Calculated properties

PBEsol predicts that BaPtSe (space group P6_3/mmc, No. 194) has a volume of 24.9 Å³ per atom.